First-principles data

HSE06 on r2SCAN geometries run on amorphous Ga-Zn-O with Ga:Zn = 2:1, O atom (neighbours Ga at 1.85 Å (which has 4 O), Ga at 1.87 Å (4 O), Ga at 1.88 Å (3 O); 3.3 Å from the defect) at an O vacancy holding one H (charge 0; as H on metal; the missing O was bonded to 3 Ga; nearest metals Ga at 1.7 Å, Ga at 1.7 Å, Ga at 2.0 Å, Ga at 3.3 Å and Zn at 3.4 Å) (remark: not checked against measurements; a learned potential made the glass; this form is never the stable one in HSE06) finished: oxygen-17 isotropic hyperfine coupling (HFC) = -49.8 MHz, oxygen-17 principal hyperfine parameter A of smallest magnitude = -44.1 MHz, intermediate-magnitude principal component of the oxygen-17 hyperfine interaction = -44.4 MHz, ¹⁷O hyperfine coupling Azz (largest-magnitude principal value) = -60.8 MHz
transition-state theory on PBEsol with r2SCAN+rVV10's prefactor run on Cu/Ir(111) (single Cu adatom, 0.25 ML O) (remark: not checked against measurements; the added element's arrangement is assumed) finished: single-path hopping rate in the most favourable direction at 25 °C = 6.2e+06 s⁻¹, single-path hopping rate in the most favourable direction at 100 °C = 8.2e+07 s⁻¹, single-path hopping rate in the most favourable direction at 250 °C = 1.6e+09 s⁻¹, single-path hopping rate in the most favourable direction at 400 °C = 8e+09 s⁻¹
r2SCAN run on interstitial H in a stack of monoclinic HfO2(010) between Mo(110) electrodes with 5.6 more O per nm², d = 1.6 Å from the electrode's outermost plane, interface 1, 9.4×10¹³ cm^-2 (remark: one site in one model) finished: number of electrons transferred from the defect to the electrode (Bader) = -0.31, nearest-neighbour distance of the H atom (H–Mo) = 1.81 Å, Bader partial charge of H = -0.50 e
RPBE//rev-vdW-DF2 run on CH3NH adsorbed on the Al/Ni-terminated NiAl(110) surface (remark: the same calculation in rev-vdW-DF2 missed its lab check) finished: formation energy relative to CH4(g), NH3(g) and H2(g) = 1.27 eV
r2SCAN-D4//ωB97X-D3(BJ) run on gas-phase dissociative electron attachment e⁻ + YH(vinyl)2 → Y(vinyl)2⁻ + H (remark: not checked against measurements) finished: thermodynamic threshold (T = 0 K) = 2.51 eV
ωB97M-V//ωB97X-D3(BJ) run on the gas-phase dissociation InMe3(NH3) → InMe3 + NH3 (remark: not checked against measurements) finished: bond dissociation energy at 0 K = 0.63 eV
PBEsol ΔSCF on r2SCAN+rVV10 geometries run on gaseous (tert-butyl)arsine (AsH2(tBu)), As atom (bonded to 2 H and C), single molecule in vacuum (remark: its lab check passed, but lacked some of these elements) finished: As 3d5/2 binding energy shift relative to As bonded to 3 H in gas-phase AsH3 = -0.99 eV
r2SCAN run on amorphous Ga-Zn-O with Ga:Zn = 1:1, O atom (bonded to 2 Ga and 1 Zn; 3.30 Å from the defect) at an O vacancy holding two H (charge 0; as two H on metals; the missing O was bonded to 2 Ga and 1 Zn; nearest metals Ga at 1.8 Å, Zn at 1.9 Å, Ga at 2.2 Å, Zn at 3.2 Å and Ga at 3.2 Å) (remark: such values missed their lab check; a learned potential made the glass) finished: ¹⁷O quadrupolar coupling constant C_Q = 5.27 MHz, η (EFG) = 0.82
binary-encounter-Bethe (BEB) theory on Hartree-Fock orbitals with an ωB97M-V threshold run on gaseous AlH(OiPr), name: hydrido(isopropoxo)aluminium (remark: not checked against measurements) finished: peak total electron-impact ionisation cross-section = 12.8 Å², incident electron energy at maximum ionization cross section = 72 eV
r2SCAN run on amorphous In-Ga-Zn-O (In:Ga:Zn = 1:1:2), O atom (bonded to 4 Zn; 3.57 Å from the defect) at an O vacancy holding one H (charge -1; as H on metal; the missing O was bonded to 1 In, 1 Ga and 2 Zn; nearest metals In at 1.7 Å, In at 2.1 Å, Zn at 2.2 Å, Ga at 2.7 Å and Zn at 3.2 Å) (remark: such values missed their lab check; a learned potential made the glass; metals trap two of the electrons, and in HSE06 such forms are almost never as stable as charge +1; includes a lasting rearrangement of the glass) finished: ¹⁷O quadrupolar coupling constant C_Q = 5.44 MHz, η (EFG) = 0.32
rev-vdW-DF2//r2SCAN+rVV10 run on Cu2O(100) with 5.6 bridging OH/nm² (model of native copper oxide), HfCl4 adsorbed on a full inhibitor layer of acetylacetone (enol) (bound by Hacac + OH* → C5H7O2* + H2O; 2.8 per nm²), 1.43 nm² supercell (remark: not checked against measurements) finished: molecular ΔE_ads (negative for binding) = -0.29 eV
transition-state theory on rev-vdW-DF2//r2SCAN+rVV10 run on amorphous HfO2 with 6.7×10¹⁴ OH/cm², reaction [C6H5S]* + HfCl4 → Cl* + [C6H5S]HfCl3 at a full inhibitor layer of benzenethiol (bound by PhSH + OH* → C6H5S* + H2O; 4.2 per nm²), less one molecule per cell,, 1.19 nm² periodic slab, gas held at 10 Pa (remark: not checked against measurements; from a constrained structure, not a true saddle; in the adsorbed product the ligand only bridges to the surface; one patch of a glass that a learned potential made; the products lie above the transition state; with estimated vibrations) finished: lg(r_net / s⁻¹) per site, competing pathways excluded, T = 150 °C = 3.6, lg(r_net / s⁻¹) per site, competing pathways excluded, T = 250 °C = 2.8, lg(r_net / s⁻¹) per site, competing pathways excluded, T = 350 °C = 2.2
DD-r2SCAN run on alpha-quartz SiO2, As_O center, ground-state structure at each charge state q (remark: not checked against measurements) finished: P_min (q = -1, EF at VBM), lowest principal value of the elastic dipole tensor Pij (P > 0 for expansion) = 3.4 eV, middle eigenvalue of the elastic dipole tensor, charge state -1, EF at the valence band maximum (positive for lattice expansion) = 7.5 eV, most positive principal value of the elastic dipole tensor for charge state -1, Fermi level pinned at the VBM (positive for an expansive defect) = 15.4 eV
CCSD(T)//ωB97X-D3(BJ) run on dissociative ionization of gas-phase MnBr(CO) by electron impact to give Mn(CO)⁺ + Br + 2e⁻ (remark: not checked against measurements; spin-contaminated) finished: thermodynamic threshold (T = 0 K) = 10.18 eV
harmonic transition-state theory on RPBE//rev-vdW-DF2 run on CH3_ad → CH2_ad + H_ad on Rh(111) with a pre-existing CH3 adlayer of density 7.9 nm⁻², surface cell area 1.01 nm² (remark: the layer rearranges into a higher form than its reference, and a lower one may exist; the search may have missed a lower arrangement of the layer) finished: log10 of the forward rate constant in s⁻¹ at 200 °C = 8.8, log10 of the forward rate constant in s⁻¹ at 300 °C = 9.6, log10 of the forward rate constant in s⁻¹ at 400 °C = 10.1, log10 of the reverse rate coefficient in s⁻¹ per surface site at 300 °C, for unit coverages of the reacting species = 10.3
ωB97M-V//ωB97X-D3(BJ) run on Fe(CO)(NO)⁺ formation via neutral loss of CO from Fe(CO)2(NO)⁺ in the gas phase (remark: not checked against measurements; spin-contaminated; a ground state's spin is unsure) finished: fragmentation energy at 0 K = 1.12 eV
r2SCAN run on crystalline InGaZnO4 (R3m) containing 7.7×10²⁰ cm⁻³ of substitutional Ta on 6.25% of the In positions, ordered uncharged dopants in a crystal with separate gallium and zinc layers, r2SCAN-optimized lattice of the undoped material, spin-orbit effects ignored (remark: not checked against measurements) finished: electron Fermi energy (EF − Ec) from the unperturbed host band structure at the same carrier concentration = 1.415 eV, rigid-band density of states at the Fermi level of the undoped host at the same electron concentration = 2.2e+21 per eV per cm³
ωB97X-D3(BJ) run on gaseous RuClBr2⁺, triplet, cation of: dibromochlororuthenium (remark: a ground state's spin is unsure) finished: ZPE = 0.089 eV
a collision-limit estimate on PBE0-D3(BJ) run on gas-phase reaction MnCp(CO)2(CNMe) → MnCp(CO)2 + CNMe, CNMe: methyl isocyanide (remark: not checked against measurements; a ground state's spin is unsure) finished: upper limit of log10 k∞ (k∞ in s⁻¹) at 200 °C = -2.3, upper limit of log10 k∞ (k∞ in s⁻¹) at 300 °C = 1.5, upper limit of log10 k∞ (k∞ in s⁻¹) at 400 °C = 4.1
harmonic transition-state theory on RPBE//rev-vdW-DF2 run on reaction MoH2Cp2* → MoH2(Cp)* + (Cp)* on Mo(110) precovered with 11.4 O per nm², surface cell area 1.75 nm² (remark: the layer has a lower arrangement that the search missed; the barrier may be far too high, as the path may not begin at the reactant's lowest pose; may be too fast, as any rise to the separated fragments isn't counted; the reactant is unbound in this method, so this means little) finished: log10 of the forward rate constant in s⁻¹ at 200 °C = -8.9, log10 of the forward rate constant in s⁻¹ at 300 °C = -4.9, log10 of the forward rate constant in s⁻¹ at 400 °C = -2.1
ωB97X-D3(BJ) run on gas-phase insertion Pt(CH3)3Cp + SiH2 → Pt(SiH2CH3)(CH3)2Cp finished: Pt Hirshfeld charge (product) = 0.40 e, Si Hirshfeld charge (product) = 0.20 e
ωB97M-V//r2SCAN+rVV10 run on SiH2I2/hydroxylated bixbyite Y2O3(111), bridging OH density 3.1 nm⁻², coverage 0.52 per nm², reacted: split into SiH2 (on O) and 2 × I (on Y), 2 I-Si bonds opened (remark: not checked against measurements; other products may be lower) finished: adsorption energy with surface reaction, referenced to the gas-phase molecule (exothermic negative) = -5.24 eV
PBEsol (partly with r2SCAN force constants) + T-matrix and Boltzmann transport run on 4H-SiC, Si-site vanadium, 1×10²⁰ defects per cm³ on Si k sites of the 4H polytype, -1 charge state, 2 unpaired electrons each, excluding scattering by free carriers, orientationally averaged (remark: the same calculation in r2SCAN missed its lab check on dopants that give free carriers; the defect's scattering is probably a little low; leaves out scattering by the defect's spin or reorientation; from a small supercell, whose images affect the defect strongly; sensitive to a small gap between the defect's levels) finished: kL (T = 200 K) = 343 W/mK, kL (T = 400 K) = 142 W/mK, kL (T = 600 K) = 95.2 W/mK
HSE06 run on beta-Si3N4 (P6_3/m), B_i center (remark: a lower state may be missing; the host's gap may be too narrow; this method missed its lab check) finished: (3+/2+) level relative to the valence band maximum = 1.09 eV, (3+/2+) level's depth below the conduction band minimum = 4.68 eV
ωB97M-V/SMD//B3LYP-D4 run on aqueous cleavage of the Si-H bond of Si(OSiH3)2(SiH3)-H (a cluster model of silicon's native oxide) by F⁻, 3 additional explicit water molecules, 1 M etchant, associative mechanism (remark: this method missed its lab check; no saddle was found, so a constrained structure stands in for it) finished: electronic energy of the Si–F bond-forming first transition state with respect to the separated reactants = -18.9 kJ/mol
PBE0-D3(BJ)/SMD//B3LYP-D4 run on the aqueous cleavage of the Si-Ge bond of SiH(GeH3)F-GeH3 (a cluster model of SiGe) by HF2⁻, 3 further explicit waters, etchant at 1 mol/L, associative path (remark: this method missed its lab check) finished: relative Gibbs energy of the pre-reactive complex (25 °C, separated reactants as zero) = 28.6 kJ/mol, G_rel of the 1st intermediate (adduct, T = 25 °C, referenced to separated reactants) = 21.8 kJ/mol, Gibbs free energy of the second intermediate (bond cleaved, new group on the central atom) relative to the separated reactants at 25 °C = 53.7 kJ/mol, free energy of the third transition state (Si–F bond forming, hydrogen transfer) with respect to the isolated reactants at 25 °C = 55.2 kJ/mol, Gibbs free energy of intermediate 3 (bond cleaved, new group on the central atom) relative to the separated reactants at 25 °C = 42.2 kJ/mol, ΔG‡ of TS4 measured from the separated reactants at 25 °C (step with 2 H transfers) = 40.9 kJ/mol
binary-encounter-Bethe (BEB) theory on Hartree-Fock orbitals with an ωB97M-V threshold run on gaseous RuCl3(NH2), name: amidotrichlororuthenium (remark: not checked against measurements; Hartree-Fock's electronic state may differ from DFT's) finished: peak total electron-impact ionisation cross-section = 16.0 Å², incident electron energy at maximum ionization cross section = 76 eV
r2SCAN+rVV10//rev-vdW-DF2 run on Si3H8* → SiH3SiH2* + SiH3* on Cl-precovered, Si-terminated TaSi2(10-12) (9.2 Cl/nm²), surface cell area 1.53 nm² (remark: not checked against measurements; the surface itself rearranges; it may split as it lands; the layer rearranges into a higher form than its reference, and a lower one may exist; may include a further rebuilding of the surface; the layer is metastable) finished: ΔrE for separately adsorbed species = 1.44 eV
B2GP-PLYP-D3(BJ)//ωB97X-D3(BJ) run on gas-phase dissociative ionization e⁻ + APTES → Si(OEt)3 + NH2CH2CH2CH2⁺ (rearranged) + 2 e⁻, parent molecule: (3-aminopropyl)triethoxysilane (remark: not checked against measurements) finished: thermodynamic threshold (T = 0 K) = 9.76 eV
r2SCAN-D4//ωB97X-D3(BJ) run on gas-phase ion-pair formation e⁻ + Mo(dmae) → Mo⁻ + dmae⁺ (rearranged) + e⁻, dmae: 2-dimethylaminoethoxo (remark: not checked against measurements) finished: thermodynamic threshold (T = 0 K) = 7.90 eV
LAK on r2SCAN geometries run on amorphous In-Ga-Zn-O (In:Ga:Zn = 1:2:1), O atom (bonded to 2 Ga and 1 Zn; 2.41 Å from the defect) at an O vacancy holding two H (charge +2; as one H on metal and a hydroxyl; the missing O was bonded to 1 In, 2 Ga and 1 Zn; nearest metals Ga at 1.7 Å, Ga at 2.2 Å, In at 2.4 Å, Zn at 2.5 Å and Zn at 3.6 Å) (remark: such values missed their lab check; a learned potential made the glass) finished: ¹⁷O quadrupolar coupling constant C_Q = 5.45 MHz
RPBE//rev-vdW-DF2 run on *Al(CH3)ClI → *Al(CH3)I + *Cl on Al3Ti(110) (Al-terminated) (remark: this method puts whole depositions too far uphill) finished: ΔrE for separately adsorbed species = 0.12 eV